First-principles data

Task: estimate the DFT-r2SCAN result for VNiPd [C2/m].
Answer: E_f -0.22 eV/atom

Q: What does r²SCAN+rVV10 shifted to the HSE06 gap give for C12H10BrN3O2S [P-1]?
A: The refractive index at 589 nm at 50° to the c axis is 1.59, the principal refractive index at 589 nm (19° from b) is 2.07 and the principal refractive index at 589 nm (29° from a) is 2.61.

Task: estimate the r²SCAN+rVV10 result for AgHgSI [Pmma].
Answer: me* 0.30 m_0

Q: What does DFT-r2SCAN give for LiCrZrS4 [Imma]?
A: The mh* along a is 1.8 m_0, the effective hole mass along the crystallographic c axis is 2.4 m_0 and the b-axis hole effective mass is 3.1 m_0.

Q: What does r²SCAN+rVV10 shifted to the HSE06 gap give for Rb3NaCu2Cl8 [C2/m]?
A: The RI (long-wavelength limit) is 1.70, the high-frequency relative permittivity is 2.88, the optical constant n at 589 nm is 1.84, the Δn (long-wavelength limit) is 0.081, the birefringence at 589 nm is 0.263 and the direct absorption edge (α = 1 μm⁻¹) is 2.34 eV.

Task: estimate the DFT-r2SCAN result for Ni3CuN [Pm-3m].
Answer: imaginary part of the interband dielectric function at 3 eV 9.5 and imaginary part of the interband dielectric function at 5 eV 9.6

Q: What does DFT-r2SCAN give for Sc5Ni2Sb [I4/mcm]?
A: The n(Sc 3d) per atom summed over filled states is 1.9, the band center ε_3d − EF of occupied Sc states is -1.62 eV, the n(Ni 3d) per atom summed over filled states is 8.9, the band center ε_3d − EF of occupied Ni states is -2.13 eV, the n(Sb 5s) per atom summed over filled states is 1.6 and the band center ε_5s − EF of occupied Sb states is -10.18 eV.

Q: What does r²SCAN + SOC give for Rb3BaMg2F9 [P-3m1]?
A: The valence-band spin splitting is 0.00 meV, the spin-splitting coefficient αVB is 0.00 eV Å, the magnitude of the conduction-band spin splitting is 0.00 meV and the coefficient α of the linear-in-k spin splitting in the conduction band is 0.00 eV Å.

Task: estimate the r²SCAN+U result for CaV3O5 [P2_1/m].
Answer: n(V 3d) per atom summed over filled states 3.3, DOS-weighted average of E − E_VBM over occupied V 3d states -2.54 eV, n(O 2p) per atom summed over filled states 5.1 and DOS-weighted average of E − E_VBM over occupied O 2p states -5.04 eV

Task: estimate the DFT-r2SCAN result for Ti6Al2N [I4/mmm].
Answer: calculated band-gap energy 0.00 eV

Q: What does DFT-r2SCAN give for SrNi2Si [P6_3/mmc]?
A: The volume-specific absorption cross-section σ_abs/V of a small sphere in H₂O (400–700 nm) is 27 μm²/μm³ and the volume-specific absorption cross-section σ_abs/V of a small sphere in H₂O (700–1350 nm) is 6.4 μm²/μm³.

Q: What does DFT-r2SCAN give for YNiRhB2C [I-4m2]?
A: The E_f is -0.67 eV/atom.

Q: What does DFT-r2SCAN give for Ta6ReTc [I4/mmm]?
A: The hyperbolic spectral bandwidth Δ(ħω) is 0.00 eV and the mean imaginary part of the interband dielectric function from 800 to 2500 nm is 20.

Q: What does DFT-r2SCAN give for FeAu2CrS4 [P-3m1]?
A: The net magnetization is 0.00 μB/atom.

Q: What does r²SCAN+rVV10 give for PtAl2Br4Cl4 [C2/m]?
A: The shortest Al–Cl bond length is 2.09 Å, the shortest Al–Br bond length is 2.38 Å and the shortest Pt–Br bond length is 2.45 Å.

Q: What does r²SCAN+rVV10 give for Rb4CePm3S8 [R-3m]?
A: The me* is 0.65 m_0.

Q: What does DFT-r2SCAN give for Pd7AgTe2 [I4/mmm]?
A: The free-carrier plasma frequency is 4.23 eV, the Fermi velocity vF (rms) is 4.98 ×10⁵ m/s, the product of electrical resistivity ρ and carrier mean free path λ is 16.1 ×10⁻¹⁶ Ω m², the minimum plasma frequency is 3.73 eV, the max. plasma freq. is 5.10 eV and the ρλ along the most favorable axis is 12.7 ×10⁻¹⁶ Ω m².

Q: What does r²SCAN+rVV10 give for CdGa4Bi4S [R3m]?
A: The reflectance dip wavelength is 510 nm and the reflectivity at the dip wavelength is 36 %.

Task: estimate the r²SCAN+rVV10 result for C12H13BN8 [P2_1].
Answer: K0 14 GPa

Task: estimate the DFT-r2SCAN result for ZrCo3 [R-3m].
Answer: free-carrier plasma frequency 2.54 eV, Fermi velocity vF (rms) 1.74 ×10⁵ m/s, product of electrical resistivity ρ and carrier mean free path λ 16.7 ×10⁻¹⁶ Ω m², minimum plasma frequency 2.51 eV, max. plasma freq. 2.61 eV and ρλ along the most favorable axis 16.3 ×10⁻¹⁶ Ω m²

Q: What does r²SCAN+rVV10 shifted to the HSE06 gap give for C14H17NO3S [P2_1]?
A: The refractive index for 589 nm light polarised parallel to the b-axis is 1.75, the refractive index at 589 nm at 43° to the c axis is 1.77 and the principal refractive index at 589 nm (36° from a) is 1.81.

Q: What does r²SCAN+U give for BaTi8O16 [I-4]?
A: The n(Ba 5p) per atom summed over filled states is 5.9, the DOS-weighted average of E − E_VBM over occupied Ba 5p states is -13.53 eV, the n(Ti 3d) per atom summed over filled states is 1.9, the DOS-weighted average of E − E_VBM over occupied Ti 3d states is -5.54 eV, the n(O 2p) per atom summed over filled states is 4.9 and the DOS-weighted average of E − E_VBM over occupied O 2p states is -5.05 eV.

Task: estimate the r²SCAN+rVV10 result for MnZrS4 [P2/m].
Answer: C44 10.3 GPa, C55 9.9 GPa, C66 50.5 GPa, C15 4.4 GPa, C25 -3.4 GPa and C35 0.6 GPa

Task: estimate the r²SCAN shifted to the HSE06 gap result for AgIrF6 [C2/m].
Answer: direct absorption edge (α = 10 μm⁻¹) 1.56 eV and η_max of an ideal 0.5 μm thick solar cell (direct transitions only) 29.0 %

Q: What does r²SCAN+U give for Ba3UZr2O9 [P-3m1]?
A: The me* in the ab plane is 0.69 m_0 and the electron effective mass along c is 0.96 m_0.

Q: What does DFT-r2SCAN give for Fe8GaGe2 [Immm]?
A: The average Bader volume of Fe is 12.0 Å³, the average Bader volume of Ga is 13.0 Å³ and the average Bader volume of Ge is 16.1 Å³.

Q: What does DFT-r2SCAN give for TiCo4Al [F-43m]?
A: The reflectance dip wavelength is 500 nm and the reflectivity at the dip wavelength is 55 %.

Task: estimate the r²SCAN+rVV10 result for CsYCuCl5 [C2/c].
Answer: me* 1.00 m_0

Task: estimate the r²SCAN+rVV10 result for C14H20CoN18S2 [P-1].
Answer: shortest C–H bond length 1.07 Å, shortest C–N bond length 1.18 Å, first-neighbor distance r(N–N) 1.29 Å, shortest C–S bond length 1.62 Å and shortest Co–N bond length 2.05 Å

Task: estimate the DFT-r2SCAN result for Ba4Pt3Ga [Pmm2].
Answer: n(Ga 4p) per atom summed over filled states 2.7 and band center ε_4p − EF of occupied Ga states -1.93 eV

Q: What does DFT-r2SCAN give for Au4ZnAl [C2/c]?
A: The imaginary part of the interband dielectric function at 3 eV is 6.8 and the imaginary part of the interband dielectric function at 5 eV is 4.4.

Task: estimate the DFT-r2SCAN result for MnP-type ruthenium arsenide.
Answer: partial DOS of Ru 4d states at EF per eV and Ru atom 0.26, partial DOS of As 4s states at EF per eV and As atom 0.019 and partial DOS of As 4p states at EF per eV and As atom 0.052